Computed values

| crystal | symmetry | functional | result |
|---|---|---|---|
| CeMn2Al10 intermetallic | Cmcm | r2SCAN meta-GGA | principal EFG component Vzz at the Mn site 0.96 ×10²¹ V/m²; EFG asymmetry parameter η at the Mn site 0.90; Mn NQCC (absolute value) 7.68 MHz; highest NQR transition frequency for Mn 2.06 MHz |
| ZrWMo intermetallic | Imma | r2SCAN meta-GGA | principal EFG component Vzz at the Mo site -2.20 ×10²¹ V/m²; EFG asymmetry parameter η at the Mo site 0.22; Mo NQCC (absolute value) 1.17 MHz; highest NQR transition frequency for Mo 0.347 MHz |